Simulation summary

[r²SCAN+rVV10] orthorhombic Bi2Se3 [Pnma]: hydrogenic acceptor ionization energy E_A = 5.4 meV, effective acceptor Bohr radius a_A = 24.9 Å, static relative permittivity ε_r screening a point charge = 56.7
[r2SCAN] Cd2Si2AsP3 [C2]: hydrogenic acceptor ionization energy E_A = 30.0 meV, effective acceptor Bohr radius a_A = 18.7 Å, ionisation energy of a hydrogen-like donor = 32.9 meV, effective Bohr radius of a hydrogenic donor = 17.4 Å, static relative permittivity ε_r screening a point charge = 12.5
[r²SCAN+rVV10] monoclinic BiS2 [C2/m]: hydrogenic acceptor ionization energy E_A = 4.4 meV, effective acceptor Bohr radius a_A = 38.9 Å, ionisation energy of a hydrogen-like donor = 4.6 meV, effective Bohr radius of a hydrogenic donor = 38.3 Å, static relative permittivity ε_r screening a point charge = 42.9